{"formula": "surface-bound SiFN(CH3)2 on silicon-terminated NiSi2(111)", "xc": "rev-vdW-DF2", "remark": "this method missed its lab check", "formation energy (against CH4(g), NH3(g), SiH4(g), HF(g) and H2(g)) [eV]": -0.53}
{"formula": "layer of Br(ads) on N-terminated ε-TaN(10-11)", "case": "surface cell area 1.12 nm²", "xc": "rev-vdW-DF2", "remark": "the surface itself rearranges", "work function (8.9 per nm²) [eV]": 5.34, "mean Bader charge per adsorbate (8.9 per nm²) [e]": -0.48, "work function (10.7 per nm²) [eV]": 5.39, "mean Bader charge per adsorbate (10.7 per nm²) [e]": -0.47}
{"formula": "In2O3 with an amorphous structure", "case": "O atom (bonded to 4 In; 2.81 Å from the defect) at an O vacancy (charge 0; the missing O was bonded to 3 In; nearest metals In at 1.7 Å, In at 2.1 Å, In at 2.3 Å, In at 3.3 Å and In at 4.0 Å)", "xc": "LAK on r2SCAN geometries", "remark": "such values missed their lab check; a learned potential made the glass; the structure isn't a minimum in HSE06; it may ionize in a larger cell; the sign means little, as η is near 1", "quadrupole coupling C_Q of ¹⁷O [MHz]": -3.68}
{"formula": "a free-standing (001) film of 6 cation layers cut from tetragonal (P42/nmc) HfO2", "case": "indexed on a 3.6 × 3.6 × 5.2 Å cell, with 1 × (O replaced by NH) on each face per 25 Å² cell", "xc": "HSE06 on r2SCAN+rVV10 geometries", "remark": "this method missed its lab check; it may have no barrier to the lower form; sensitive to the arrangement of H; only metastable; the k-mesh can miss a band edge", "ionisation energy (from the bulk band edge, mean of both faces) [eV]": 8.01}
{"formula": "barium-doped Hf0.5Zr0.5O2 in the polar Pca2_1 phase, Ba on 3.12% of cation sites with compensating V_O on 1.56% of O sites", "case": "(001) layer biaxially strained by -3%, one Zr16Hf15BaO63 quasirandom cell, no configurational averaging", "xc": "r2SCAN", "remark": "not checked against measurements", "lattice constant a [Å]": 5.130, "lattice constant b [Å]": 4.903, "lattice constant c [Å]": 5.210}
{"formula": "amorphous-phase Hf2Si2O5N2", "case": "reaction Si-O + H2O → Si-OH + H-O of one molecule with one Si-O bond, lowest-lying among such bonds considered", "xc": "rev-vdW-DF2 on r2SCAN+rVV10 geometries", "remark": "the same calculation in r2SCAN+rVV10 missed its lab check on reaction energies; a learned potential made the glass; the search is unsure in glasses with a metal; includes a lasting rearrangement of the glass", "reaction energy (from the free gas and the empty glass, negative if favourable) [eV]": -0.75}
{"formula": "Si-substituted R3m InGaZnO4 (In-site fraction 4%, dopant density 4.9×10²⁰ cm⁻³)", "case": "crystalline, separate Ga and Zn layers, periodic dopants (q = 0), undoped r2SCAN cell, w/o SOC", "xc": "TASK on r2SCAN geometries", "remark": "not checked against measurements", "Fermi level above the conduction band edge (undoped host with as many electrons in jellium) [eV]": 0.718}
{"formula": "Si–O bond-breaking reaction in NH3-assisted aqueous hydrolysis of a low-k organosilicate, modeled by the Si(CH3)(OH)2-OSiH3 cluster", "case": "extra explicit waters: 3, etchant: 1 M, mechanism: associative", "xc": "ωB97M-V/SMD//B3LYP-D4", "remark": "this method missed its lab check", "gas-phase electronic part of the Gibbs energy barrier at 25 °C [kJ/mol]": -8.3, "continuum solvation part of the Gibbs energy barrier at 25 °C [kJ/mol]": 3.4, "zero-point part of the Gibbs energy barrier at 25 °C [kJ/mol]": 15.8, "thermal enthalpy part of the Gibbs energy barrier at 25 °C [kJ/mol]": -4.3, "entropic (-TΔS) part of the Gibbs energy barrier at 25 °C [kJ/mol]": 63.2}
{"formula": "entrance complex for the WCl4 + CH3Cl abstraction channel of the gas-phase WCl5 + CH3 reaction", "case": "2S+1 = 3", "xc": "ωB97M-V//ωB97X-D3(BJ)", "remark": "not checked against measurements; strong spin-orbit coupling is left out", "enthalpy at 298 K relative to the separated reactants [kJ/mol]": -19.6}
{"formula": "gas-phase reaction Al(C2H5)I2 → Al(C2H5)I + I", "xc": "PBE0-D3(BJ)", "remark": "not checked against measurements", "reaction enthalpy at 298 K [kJ/mol]": 333.0, "reaction entropy at 298 K and 1 bar [J/(mol K)]": 145}
{"formula": "elemental silicon", "sg": "Fd-3m, cubic", "case": "interstitial O at the extrinsic stacking fault on (111), charge state 0", "xc": "HSE06 on r2SCAN geometries (VASP)", "remark": "not checked against measurements", "segregation energy (on the lowest site in or beside the fault, negative if bound) [eV]": -0.040}
{"formula": "gas-phase reaction HfCl3(NHtBu) → HfCl3(NH2) + Me2C=CH2", "xc": "r2SCAN-D4//PBE0-D3(BJ)", "remark": "not checked against measurements", "activation enthalpy at 298 K (one step) [kJ/mol]": 242.1}
{"formula": "amorphous In-Zn oxide (In:Zn = 1:5)", "case": "O atom (bonded to 1 In and 3 Zn; 3.26 Å from the defect) at an O vacancy (charge 0; the missing O was bonded to 1 In and 4 Zn; nearest metals Zn at 1.7 Å, Zn at 1.7 Å, In at 2.3 Å, Zn at 2.3 Å and Zn at 2.4 Å)", "xc": "r2SCAN", "remark": "such values missed their lab check; a learned potential made the glass; it may ionize in a larger cell", "quadrupole coupling C_Q of ¹⁷O [MHz]": 2.23, "field-gradient asymmetry η": 0.49}
{"formula": "neutral P atom interacting with a neutral Ag atom in vacuum", "case": "most stable electronic state found, E = 0 for the dissociated atoms", "xc": "scalar-relativistic r2SCAN", "remark": "not checked against measurements", "interaction energy (1.2 Å apart) [eV]": 40.37, "interaction energy (1.3 Å apart) [eV]": 25.36, "interaction energy (1.4 Å apart) [eV]": 15.72, "interaction energy (1.5 Å apart) [eV]": 9.393, "interaction energy (1.6 Å apart) [eV]": 5.198, "interaction energy (1.8 Å apart) [eV]": 0.618}
{"formula": "bare W(110) surface", "case": "MoCl5 adsorbed on a full inhibitor layer of butyltrihydroxysilane (bound by Si(nBu)(OH)3 → SiC4H11O3* + ½ H2; 5.4 per nm²), surface cell area 1.48 nm², p = 10 Pa", "xc": "transition-state theory on r2SCAN+rVV10", "remark": "not checked against measurements; each molecule is taken to wait as the bound ion; the adsorbed precursor is ionized, so this holds only at about one per cell; with estimated vibrations", "log10 of the equilibrium fractional coverage by the intact molecule, ignoring reactions (400 °C)": -0.2}
{"formula": "Al-O scission by HO2⁻(aq) (no O-O scission in the anion, Al2O3 modeled as the cluster Al(OH)2(H2O)-OAl(OH)2(H2O))", "case": "3 additional explicit water molecules, 1 M etchant, pathway in which the metal first binds the incoming group", "xc": "ωB97M-V/C-PCM//B3LYP-D4", "remark": "this method missed its lab check; includes the metal's uptake of water; the metal may hold too few waters; forms with a further bridge, which can be much lower, were left out", "Gibbs energy of the reactant complex relative to the separated reactants (25 °C) [kJ/mol]": -75.0, "Gibbs energy of the first intermediate relative to the separated reactants (with the bond whole and a new group other than water on the metal, 25 °C) [kJ/mol]": -43.7, "Gibbs energy of the second intermediate relative to the separated reactants (with the bond whole and a new group other than water on the metal, 25 °C) [kJ/mol]": -65.6, "Gibbs energy of the third transition state relative to the separated reactants (3 H transfers, 25 °C) [kJ/mol]": -36.6, "Gibbs energy of the third intermediate relative to the separated reactants (with the bond whole and a new group other than water on the metal, 25 °C) [kJ/mol]": -83.9, "Gibbs energy of the fourth transition state relative to the separated reactants (Al-O breaks, 25 °C) [kJ/mol]": -28.9}
{"formula": "N on O's site in amorphous In-Zn oxide (In:Zn = 5:1)", "case": "at an O site originally bonded to Zn at 1.87 Å, Zn at 1.91 Å, In at 2.03 Å, Fermi level at the conduction band minimum, against ½N2 and ½O2", "xc": "r2SCAN", "remark": "a learned potential made the glass; not checked against measurements, and a related check on crystals missed; one site in one model; in a larger cell the conduction band may take its electrons", "formation energy (charge -1) [eV]": 4.75}
{"formula": "gas-phase dissociative electron attachment e⁻ + Zr(OEt) → Zr + OEt⁻", "xc": "PBE0-D3(BJ)//ωB97X-D3(BJ)", "remark": "not checked against measurements; an atom's spin-orbit lowering may be too small", "thermochemical threshold energy at 0 K [eV]": 3.24}
{"formula": "a free-standing (100) film of 6 cation layers cut from non-polar orthorhombic (Pbcn) ZrO2", "case": "indexed on a 5.0 × 5.6 × 5.2 Å cell, with 1 H2O taken up on each face per 29 Å² cell", "xc": "r2SCAN+rVV10", "remark": "not checked against measurements; the Pbcn crystal isn't quite a minimum", "change from the bulk in the spacing between cation layers 1 and 2 (counted from the surface, mean of both faces) [%]": -7.2, "change from the bulk in the spacing between cation layers 2 and 3 (counted from the surface, mean of both faces) [%]": 3.4, "change from the bulk in the spacing between cation layers 3 and 4 (counted from the surface, mean of both faces) [%]": -5.5}
{"formula": "gas-phase addition MoO2(acac)2 + H2O → MoO(acac)2(OH)2", "case": "acac: acetylacetonate", "xc": "ωB97X-D3(BJ)", "activation entropy at 298 K and 1 bar (from separated reactants, singlet path) [J/(mol K)]": -163.9, "zero-point contribution to the activation enthalpy (from separated reactants, singlet path) [kJ/mol]": 0.7}
{"formula": "Sn_i in CDO (SiCOH), CH3/Si = 2/3", "case": "for q = 0, averaged over cells with only the lowest-energy site of each counted", "xc": "PBEsol on r2SCAN geometries", "remark": "not checked against measurements; the glass is a bond-switching model", "solution energy (against bulk Sn) [eV]": 2.31, "solution energy (against a free Sn atom) [eV]": -1.26}
{"formula": "amorphous HfF4", "case": "reaction Hf* + 4 F* + 4 SiCl4(g) → Hf vacancy + HfCl4(g) + 4 SiFCl3(g) at a top Hf atom (originally bonded to 6 F), 1.39 nm² cell", "xc": "RPBE//r2SCAN+rVV10", "remark": "r2SCAN+rVV10 missed its lab check on which materials etch; one site of one small amorphous model", "overall reaction energy per atom removed [eV]": -0.24}
{"formula": "hydrogen interstitial (H_i) in amorphous In-Zn oxide with In:Zn = 1:2", "case": "simulation cell of 156 atoms, sample ID 7", "xc": "HSE06 (relaxed in HSE06) + transition-state theory with r2SCAN prefactors", "remark": "a learned potential made the glass; the activation energy is too high, to judge by measurements; a lower path may be missing", "activation energy of the defect's diffusivity (charge +1, 100 to 400 °C) [eV]": 1.21, "log10 of the diffusivity's Arrhenius prefactor in cm²/s (charge +1, 100 to 400 °C)": -0.9}
{"formula": "gaseous HCl", "case": "name: hydrogen chloride", "xc": "r2SCAN-D4//ωB97X-D3(BJ)", "remark": "not checked against measurements", "adiabatic ionization energy [eV]": 12.61}
{"formula": "decomposition of *Mo(CO)6 to *Mo(CO)5 and *CO on NH-modified Mo(110) (NH coverage 4.6 nm⁻²)", "case": "surface cell area 1.75 nm²", "xc": "harmonic transition-state theory on r2SCAN+rVV10//rev-vdW-DF2", "remark": "the same calculation in rev-vdW-DF2 missed its lab check on clean surfaces' barriers; no saddle, as the path falls straight to the products; may be too fast, as any rise to the separated fragments isn't counted", "log10 of the forward rate constant in s⁻¹ (200 °C)": 11.7, "log10 of the forward rate constant in s⁻¹ (300 °C)": 12.0, "log10 of the forward rate constant in s⁻¹ (400 °C)": 12.2, "log10 of the reaction probability per collision from the gas (300 °C, if the layer doesn't block it)": 0.0}
{"formula": "bare Ru(0001)", "case": "reaction [C2H3O2]* + AlMe2(OiPr) → Me* + [C2H3O2]AlMe(OiPr)* (AlMe2(OiPr) = isopropoxodimethylaluminium) at a full inhibitor layer of acetic acid (bound by AcOH → C2H3O2* + ½ H2; 7.6 per nm²), less one molecule per cell,, 1.57 nm² cell, gas at 10 Pa", "xc": "transition-state theory on r2SCAN+rVV10", "remark": "not checked against measurements; with estimated vibrations", "Arrhenius activation energy of the reaction from the adsorbed state (250 °C) [eV]": 0.50, "log10 of the prefactor of the reaction from the adsorbed state in s⁻¹ (250 °C)": 13.1, "log10 of the rate constant of the reaction from the adsorbed state in s⁻¹ (250 °C)": 8.3, "log10 of the reverse rate constant in s⁻¹ (250 °C)": 0.1, "log10 of the forward rate per site in s⁻¹, ignoring the reverse reaction (250 °C)": 3.9}
{"formula": "AlN(10-10) with all Al on-top sites singly occupied by NH2 and all N on-top sites by H", "case": "band of the N-H stretch of NH bonded to Al and Hf (one mode per cell) at the reacting site after the step N-H* + Hf(NMe2)4 → N-Hf(NMe2)3* + HNMe2, cell area 0.9 nm²", "xc": "rev-vdW-DF2", "remark": "the product may have lower forms", "harmonic wavenumber [cm-1]": 3294}
{"formula": "ordered Ge0.25Si0.75", "sg": "P-4m2, tetragonal", "case": "Sr_Ge defect, ordered phase of the alloy", "xc": "HSE06", "distance from the Sr atom to its nearest neighbour, Si (charge +1) [Å]": 2.93, "displacement of the Sr atom from the lattice site (charge +1) [Å]": 1.11, "distance from the Sr atom to its nearest neighbour, Si (charge 0) [Å]": 2.96, "displacement of the Sr atom from the lattice site (charge 0) [Å]": 1.09, "distance from the Sr atom to its nearest neighbour, Si (charge -1) [Å]": 2.99, "displacement of the Sr atom from the lattice site (charge -1) [Å]": 1.07}
{"formula": "InGaZnO4 with an amorphous structure", "case": "mean spectrum of 8 random O atoms, melt-quench model no. 4, without defects, 1 eV smearing, energy calibration from the experimental ZnO peak position", "xc": "r2SCAN with a full core hole", "remark": "such values missed their lab check; a learned potential made the glass", "onset of the O K-edge absorption (where the cross-section reaches 0.25 Mb) [eV]": 532.05, "centroid of the O K-edge absorption (over 528 to 548 eV) [eV]": 538.60, "peak energy of the O K-edge absorption (the only peak) [eV]": 534.2}
{"formula": "gas-phase dissociative electron attachment e⁻ + Mo(tBu)Cl5 → MoCl5 + tBu⁻", "xc": "ωB97M-V//ωB97X-D3(BJ)", "remark": "not checked against measurements; the neutral has a lower form", "thermochemical threshold energy at 0 K [eV]": 0.21}
{"formula": "substitutional F on the O site in amorphous In-Ga-O (In:Ga = 3:1)", "case": "O site, original bond lengths 1.91 Å (Ga) and 2.20, 2.21, 2.33 Å (In)", "xc": "HSE06", "remark": "a learned potential made the glass; not checked against measurements; one site in one model", "transition level below conduction band (+1/-1) [eV]": -0.79}
{"formula": "amorphous La2O3", "case": "reaction La-O + HF → La-F + H-O of one molecule with one La-O bond, at one 2.39 Å bond picked as typical, with the attacked La bonded to 6 O, and the leaving O to 4 La at angles of 91°, 99° and 159° to the bond", "xc": "PBE0-D3(BJ) on r2SCAN+rVV10 geometries", "remark": "a learned potential made the glass; the molecule falls apart with no barrier; the attacked bond doesn't fully break", "theoretical gap of the cell at Γ (in the product) [eV]": 5.66}